{"compound": "Mo-site S at the commensurate tetragonal MoSi2(110)/TiN(111) heterointerface, Ti-terminated on the TiN side", "system": "one solute atom per 0.71 nm², matched at 4:9 surface cells, rotated by 0.1°, TiN strained by 0.9% and 0.6%", "method": "r²SCAN", "remark": "not checked against measurements; an idealized interface, with no sites tried inside the TiN; the conductor would break within itself first", "free-surface segregation energy from a substitutional site in bulk MoSi2 (negative if bound), solute on the MoSi2 fracture surface [eV]": -5.87}
{"compound": "a-Al2O3 with an OH site density of 7.2 sites/nm²", "system": "bis(ethylcyclopentadienyl)ruthenium adsorbed on a full inhibitor layer of acetic acid (bound by AcOH + OH* → C2H3O2* + H2O; 5.4 per nm²), 1.11 nm² cell", "method": "transition-state theory on ωB97M-V//r2SCAN+rVV10", "remark": "not checked against measurements; crowded by its periodic images; one patch of a glass that a learned potential made; the reference layer relaxed to a lower form; the slab has a lower form; with estimated vibrations", "Ea(molecular desorption, 250 °C) in the Arrhenius rate law [eV]": 0.81, "log10 of the first-order rate constant for molecular desorption in s⁻¹ at 150 °C": 8.6, "log10 of the first-order rate constant for molecular desorption in s⁻¹ at 250 °C": 10.5, "log10 of the first-order rate constant for molecular desorption in s⁻¹ at 350 °C": 11.7}
{"compound": "bare TiN(100)", "system": "inhibitor layer of hexanethiol (bound by HexSH → C6H13S* + ½ H2), 1.78 nm² cell", "method": "RPBE//r2SCAN+rVV10", "remark": "r2SCAN+rVV10 missed its lab check on layers' densities and losses", "differential adsorption reaction energy per molecule, 0 → 0.6 molecules/nm² (negative = exothermic) [eV]": -0.11, "differential adsorption reaction energy per molecule, 0.6 → 1.1 molecules/nm² (negative = exothermic) [eV]": -0.09, "differential adsorption reaction energy per molecule, 1.1 → 1.7 molecules/nm² (negative = exothermic) [eV]": 0.09, "differential adsorption reaction energy per molecule, 1.7 → 2.2 molecules/nm² (negative = exothermic) [eV]": 0.05, "differential adsorption reaction energy per molecule, 2.2 → 3.4 molecules/nm² (negative = exothermic) [eV]": -0.33, "differential adsorption reaction energy per molecule, 3.4 → 3.9 molecules/nm² (negative = exothermic) [eV]": 0.14}
{"compound": "surface reaction CH3N(CH)CH3_ads → CH3N(C)CH3_ads + H_ads on RhAl(110), Al/Rh termination", "method": "rev-vdW-DF2", "remark": "not checked against measurements", "reaction energy E_rxn, non-interacting separate adsorbates [eV]": -0.45}
{"compound": "gaseous WCl5(NHMe)", "system": "name: pentachloro(methylamido)tungsten", "method": "ωB97M-V//ωB97X-D3(BJ)", "remark": "not checked against measurements; far from the other functionals", "EA_v [eV]": 3.69, "adiabatic electron affinity [eV]": 3.96, "anion VDE [eV]": 4.14}
{"compound": "clean RuAl(110) surface", "system": "surface Al atom (bonded to 6 Ru and 3 Al, and to C and Ru of the adsorbate; level with the adsorbate-free surface's top heavy atom) beside intact adsorbed tricarbonyl(2,3-dimethylbutadiene)ruthenium, coverage 1.00 per nm²", "method": "r2SCAN ΔSCF on r2SCAN+rVV10 geometries", "remark": "its lab check passed, but had no case like this; at best metastable, as a reacted form is lower", "Al 2p3/2 BE shift from the substrate signal [eV]": 0.45, "initial-state contribution to the Al 2p3/2 core-level shift relative to the substrate peak [eV]": 0.52, "final-state contribution to the Al 2p3/2 core-level shift relative to the substrate peak [eV]": -0.07}
{"compound": "the Σ3 (111)[1-10] symmetric tilt grain boundary in CsCl-type IrAl", "method": "LAK + Landauer transport", "remark": "the same calculation in r2SCAN missed its lab check on pure metals' clean boundaries; may not be converged", "ASR (area-specific resistance) [fΩ m²]": 11.1, "mean probability of electron backscattering at the interface [%]": 75.8, "conductance per area from the Landauer formula [×10¹⁵ S/m²]": 0.06849}
{"compound": "reaction RhCl(CO)2(g) + SiH3N(CH3)2(g) → Rh(N(CH3)2)(CO)2(g) + SiH3Cl(g) (ligand exchange)", "method": "collision-limit rate theory on CCSD(T)//ωB97X-D3(BJ)", "remark": "not checked against measurements; no saddle was found, and the real rate may be far lower; the pair may be trapped as a complex", "log10 of the upper-bound bimolecular rate constant in cm³/(molecule·s) at 100 °C (high-pressure limit)": -12.3, "log10 of the upper-bound bimolecular rate constant in cm³/(molecule·s) at 200 °C (high-pressure limit)": -11.9, "log10 of the upper-bound bimolecular rate constant in cm³/(molecule·s) at 300 °C (high-pressure limit)": -11.7, "log10 of the upper-bound bimolecular rate constant in cm³/(molecule·s) at 400 °C (high-pressure limit)": -11.5}
{"compound": "the gas-phase reaction AlMe3 → AlMe2 + Me", "method": "a collision-limit estimate on r2SCAN-D4//PBE0-D3(BJ)", "remark": "not checked against measurements", "log10(k∞,max/s⁻¹) at 200 °C": -17.3, "log10(k∞,max/s⁻¹) at 300 °C": -11.1, "log10(k∞,max/s⁻¹) at 400 °C": -6.8}
{"compound": "aqueous-phase association [Si(C3H3O4)(OH)3] + C3H4O4 ⇌ [Si(C3H2O4)(C3H3O4)(OH)(H2O)2]", "system": "ligand, in any protonation state: malonate", "method": "PBE0-D3(BJ)/SMD//B3LYP-D4 with no outer waters", "remark": "not checked against measurements, and ωB97M-V/SMD's mean absolute error on binding constants is 8.1 log units", "log10(Keq) at T = 25 °C": -9.6}
{"compound": "monoclinic (P21/c) HfO2 with La on 6.25% of the cation sites and Ta on 6.25% of the cation sites", "system": "clamped to the polar phase's (001) plane at 0% biaxial strain, in its own lowest orientation, one quasi-random Hf28La2Ta2O64 cell", "method": "r2SCAN+rVV10", "remark": "not checked against measurements", "average clamped static dielectric constant": 18.8, "ε⊥ at constant strain (long axis ∥ film normal, twofold axis in the film plane)": 15.6, "ε∞ (mean)": 4.67, "lowest principal static dielectric constant at constant strain": 15.2, "ε2^S (static, ε1^S ≤ ε2^S ≤ ε3^S, principal values)": 20.2, "highest principal static relative permittivity at constant strain": 20.9}
{"compound": "gas-phase electron-impact dissociative ionization FeOBr2 + e⁻ → Br⁺ + FeOBr + 2e⁻", "method": "r2SCAN-D4//ωB97X-D3(BJ)", "remark": "not checked against measurements; the double hybrid and the other functionals disagree", "reaction threshold energy from thermochemistry at 0 K [eV]": 14.20}